Computed values

Q: What does r²SCAN+rVV10//rev-vdW-DF2 give for CHNH* → CH* + NH* on the Si-terminated ZrSi$_2$(021) surface (c < a < b) (remark: the same calculation in rev-vdW-DF2 missed its lab check)?
A: The activation energy (E$_a$) relative to the adsorbed reactant state is 0.86 eV.

Task: estimate the r2SCAN result for interstitial H in amorphous InGaZnO4 (mean over O sites bonded to 2 In + 1 Zn) (remark: a learned potential made the glass; not checked against measurements).
Answer: energy relative to the mean O site, charge state +1 -0.34 eV

Q: What does r²SCAN on r²SCAN+rVV10 geometries give for a free-standing (112) slab of tetragonal (P42/nmc) HfO$_2$ with 8 cation layers (planes indexed using lattice constants 3.6, 3.6, 5.2 Å, after adsorption of 5 H$_2$O on each face of the 36 Å² cell) (remark: the same calculation in r2SCAN+rVV10 missed its lab check; the film left that phase as it relaxed, and what it became depends on the search)?
A: The integral adsorption energy per H$_2$O, starting from the uncovered film (negative for exothermic uptake) is -1.377 eV.

Task: estimate the scalar-relativistic Hartree-Fock result for a free pair of neutral krypton and cadmium atoms (lowest-energy state found, with respect to the isolated atoms) (remark: not checked against measurements).
Answer: interaction energy at a separation of 0.3 Å 10359.1 eV, interaction energy at a separation of 0.35 Å 7034.7 eV, interaction energy at a separation of 0.4 Å 4995.3 eV, interaction energy at a separation of 0.45 Å 3514.0 eV, interaction energy at a separation of 0.5 Å 2535.8 eV and interaction energy at a separation of 0.6 Å 1436.6 eV

Task: estimate the transition-state theory on rev-vdW-DF2//r²SCAN+rVV10 result for tetrakis(dimethylamido)molybdenum adsorbed on a full inhibitor layer of acetylacetone (enol) (bound by Hacac → C5H7O2* + ½ H2; 3.3 per nm²) on Mo(110) (clean surface) (surface cell area 1.54 nm²) (remark: not checked against measurements; with estimated vibrations).
Answer: lg(k$_{des}$/s⁻¹), molecular desorption, T = 150 °C 12.6

Task: estimate the r2SCAN result for an In atom (with a share of the trapped electrons; neighbours O at 2.06, 2.15 and 2.17 Å; nearest metal In at 2.78 Å; 2.25 Å from the defect) at interstitial H (charge -1; as a hydroxyl; nearest metals In at 2.3 Å, In at 2.7 Å, Zn at 2.8 Å, In at 2.8 Å and Zn at 3.0 Å) in amorphous In-Zn oxide (In:Zn = 1:1) (remark: such values missed their lab check, which had only other elements; a learned potential made the glass; it may ionize in a larger cell; metals trap two of the electrons, and in HSE06 such forms are almost never as stable as charge +1; includes a lasting rearrangement of the glass).
Answer: C_Q(¹¹⁵In) -348 MHz and EFG tensor asymmetry 0.71

Q: What does r2SCAN give for Rh-site Al at the [1$\bar{1}$0] symmetric tilt Σ3 (112) grain boundary in CsCl-type RhAl (antisite coverage of 1 atom per 0.87 nm²) (remark: not checked against measurements)?
A: The impurity segregation energy at the most favourable site with respect to a substitutional lattice site in bulk RhAl (negative = exothermic) is -1.30 eV.

Q: What does harmonic transition-state theory on rev-vdW-DF2 give for the reaction WO2Cl2* → WOCl2* + O* on Si-terminated tetragonal WSi2(112) (remark: this method missed its lab check on barriers; the surface itself rearranges; an earlier saddle may be higher; it probably has a faster way to split)?
A: The log10 of the backward rate constant in site⁻¹ s⁻¹ at 300 °C and unit coverages is 5.0.

Task: estimate the r²SCAN on r²SCAN+rVV10 geometries result for a Ru atom (in O4Ru; bonded to 4 O, and to Si of the surface) of reacted RuO4 (split into Ru (on Si) and 4 × O (on Si)) on Cl/Si(100)-(2×1) (1 ML, one Cl per dimer atom) (adsorbed at an areal density of 0.85/nm²) (remark: other products may be lower; less sure, as electrons probably drifted into a level that the hole pulls down).
Answer: final-state Bader charge of Ru, including the core-hole charge 0.34 e and Bader electron gain ΔN of the adsorbate in response to core ionization (overestimates the transferred charge) 0.84

Task: estimate the r²SCAN+rVV10 result for antipolar o-HfO$_2$ (Pbca) with 3.12% Ni cation substitution compensated by 1.56% vacancies on the O sublattice (no applied stress, one SQS realization with cell contents Hf$_{31}$NiO$_{63}$) (remark: not checked against measurements).
Answer: relative energy with respect to the ferroelectric Pca2_1 phase -11.8 meV per formula unit

Q: What does PBEsol with a finer k-mesh on r²SCAN+rVV10 geometries give for a short-circuited Pd(001)/KNbO$_3$(001)/Pd(001) capacitor with a tetragonal P4mm film (17 cation planes thick, ending in NbO2, fcc Pd strained to fit the film, abrupt single-domain model) (remark: the same calculation in HSE06 missed its lab check; sensitive to the k-mesh; carriers spilled into the film in r2SCAN+rVV10, so barriers and fields reflect a pinned band edge, not the interface)?
A: The electron injection barrier at the electrode from which the polarization points away is -0.01 eV, the electron barrier height for polarization directed toward the interface is -0.34 eV, the depth of the valence-band maximum below the electrode Fermi level (P away from the interface) is 1.56 eV and the hole Schottky barrier height with polarization pointing toward the interface is 1.89 eV.

Q: What does r²SCAN + Boltzmann transport with a constant mean free path give for Al4Ca (space group I4/mmm) (r2SCAN structure) (remark: not checked against measurements)?
A: The three-axis-averaged transverse orbital Δρ/ρ(0) at Bℓ = 100 T nm (ℓ the mean free path) is 3.9 %, the three-axis-averaged transverse orbital Δρ/ρ(0) at Bℓ = 1000 T nm (ℓ the mean free path) is 85 %, the orbital magnetoresistance with field parallel to current (average of three axes, B times mean free path = 100 T nm) is 2.1 % and the orbital magnetoresistance with field parallel to current (average of three axes, B times mean free path = 1000 T nm) is 29 %.

Q: What does PBEsol (partly with r²SCAN force constants) + T-matrix and Boltzmann transport give for the point defect C$_\text{O}$ in alpha-alumina (space group R$\bar{3}$c) (charge state -1, 1 unpaired electron, free-carrier scattering neglected, defect concentration 1×10²⁰ cm⁻³, directionally averaged) (remark: the same calculation in r2SCAN missed its lab check on dopants that give free carriers; the defect's scattering is probably a little low; leaves out scattering by the defect's spin or reorientation)?
A: The lattice thermal conductivity at room temperature with a boundary scattering length of 20 nm is 11.8 W/m-K, the lattice thermal conductivity at room temperature with a boundary scattering length of 100 nm is 19.6 W/m-K and the lattice thermal conductivity at room temperature with a boundary scattering length of 1000 nm is 28.9 W/m-K.

Task: estimate the HSE06-D3(BJ)//r²SCAN+rVV10 result for the reaction Mg* + F* + CH4(g) → Mg(CH3)* + HF(g) at a top Mg atom (originally bonded to 5 F) on (110)-oriented MgF$_2$ surface (1.58 nm² supercell) (remark: not checked against measurements; a state may be metastable).
Answer: ΔE$_{rxn}$ for the ligand-uptake step 3.41 eV

Q: What does optB88-vdW//r²SCAN+rVV10 give for the reaction MoCl5 → MoCl4* + Cl* at a full inhibitor layer of hexanethiol (bound by HexSH → C6H13S* + ½ H2; 5.6 per nm²), less one molecule per cell, on pristine TiN(100) (surface cell area 1.78 nm²) (remark: not checked against measurements; from a constrained structure, not a true saddle; the inhibitors move aside, over an unknown barrier; the top may be a constrained point on the way into the layer)?
A: The ΔE‡ relative to the separated reactants is -0.70 eV and the transition-state destabilization by the inhibitor (positive if raised), inhibited minus uninhibited surface at their respective best sites is 4.37 eV.

Q: What does rev-vdW-DF2 give for the reaction SiH2SiH2* → 2 SiH2* on Si-terminated hexagonal MoSi2(10-11) (remark: not checked against measurements)?
A: The energy of reaction with all species adsorbed separately is -0.31 eV.

Task: estimate the CCSD(T)//ωB97X-D3(BJ) result for ion-pair production in the gas phase (e + CH$_2$FBr → CH$_2$F⁺ + Br⁻ + e) (remark: not checked against measurements).
Answer: 0 K thermochemical limit for the reaction 8.63 eV

Q: What does HSE06 give for the point defect V$_\text{Ti}$ in anatase (titanium dioxide) (lowest-energy structure taken separately for each charge) (remark: not checked against measurements)?
A: The lowest principal elastic dipole moment at charge -4 and E$_F$ = E$_v$ (positive sign: defect expands the lattice) is -1.9 eV, the elastic dipole tensor, middle principal component, q = -4, E$_F$ at VBM, positive if the defect expands the lattice is 18.4 eV and the largest elastic dipole eigenvalue at charge -4, Fermi energy at the valence-band maximum (positive if the lattice expands) is 18.4 eV.

Task: estimate the r²SCAN+SOC result for LaAl4 (space group I4/mmm) (r2SCAN structure).
Answer: ρ₀λ product along a (constant mean free path approximation) 15.1 ×10⁻¹⁶ Ω m², resistivity–mean free path product for transport along c, constant-λ approximation 10.9 ×10⁻¹⁶ Ω m² and ρλ (constant λ, from direction-averaged σ) 13.4 ×10⁻¹⁶ Ω m²

Q: What does r²SCAN ΔSCF on r²SCAN+rVV10 geometries give for a surface Ru atom (bonded to 6 Al and 4 Ru, and to S of the adsorbate; 0.1 Å above the adsorbate-free surface's top heavy atom; one of 2 alike) beside intact adsorbed SO2 on pristine RuAl(110) (adsorbed at an areal density of 1.00/nm²) (remark: its lab check passed, but had no case like this; its calibration, in a metal, may not carry over)?
A: The BE(Ru 3d5/2) relative to the Fermi edge with single-line experimental calibration is 278.86 eV.

Task: estimate the transition-state theory on ωB97M(2)//PBE0-D3(BJ) result for the gas-phase reaction GeH3(nPr) → GeH2 + C3H8 (remark: not checked against measurements).
Answer: log10(k∞/s⁻¹) at 200 °C -14.5, log10(k∞/s⁻¹) at 300 °C -9.6 and log10(k∞/s⁻¹) at 400 °C -6.1

Task: estimate the ωB97X-D3(BJ) result for gaseous Cr(OH)2 (name: dihydroxochromium).
Answer: Hirshfeld charge on Cr 0.59 e, Hirshfeld charge per hydroxo ligand -0.30 e, Cr Hirshfeld spin population 3.90 and sum of the O and H Hirshfeld spin populations in each hydroxo ligand 0.05

Task: estimate the LAK result for Ru$_7$B$_3$ (space group P6$_3$mc) (crystal structure from r2SCAN).
Answer: v$_F$ (Fermi-surface average) 2.17 ×10⁵ m/s

Task: estimate the PBEsol result for monoclinic (P21/c) ZrO2 with Ce on 6.25% of the cation sites, with the dopants filling adjacent cation planes in turn, normal to the polar phase's c axis (stress-free, Zr30Ce2O64 cell).
Answer: one third of the trace of the static dielectric tensor at fixed strain 21.5, lowest principal clamped static permittivity ε^S 17.8, middle principal static relative permittivity at fixed strain 22.3 and largest principal static ε$_r$ at constant strain 24.3